Calculated properties

Task: estimate the strained cells' stresses (r2SCAN) result for SnPtSe (P2₁3, #198) (temperature: 600, bands: hse06, carriers: holes, doping: 19).
Answer: longitudinal modulus, as AMSET was given it 198 GPa

Q: What does strained cells' stresses (r2SCAN) give for HgSiN₂ (Pna2₁, #33)?
A: The longitudinal modulus, as AMSET was given it is 306 GPa.

Task: estimate the strained cells' stresses (r2SCAN) result for MgKBO₃ (P2₁3, #198).
Answer: longitudinal modulus, as AMSET was given it 97 GPa

Task: estimate the strained cells' stresses (r2SCAN+rVV10) result for Be₄Te₃Se (P-4m2, #115) (temperature: 300, carriers: electrons, doping: 19).
Answer: longitudinal modulus, as AMSET was given it 126 GPa

Q: What does strained cells' stresses (r2SCAN+rVV10) give for CeBa₃Te₇ (Imm2, #44)?
A: The longitudinal modulus, as AMSET was given it is 52 GPa.

Q: What does strained cells' stresses (r2SCAN) give for VYO₄ (I4₁/amd, #141)?
A: The longitudinal modulus, as AMSET was given it is 210 GPa.

Q: What does strained cells' stresses (r2SCAN) give for chalcopyrite AgAlS2 (I-42d) (temperature: 600, bands: hse06, carriers: holes, doping: 19)?
A: The longitudinal modulus, as AMSET was given it is 98 GPa.

Q: What does strained cells' stresses (r2SCAN+rVV10) give for In₂AsP (I-42d, #122)?
A: The longitudinal modulus, as AMSET was given it is 107 GPa.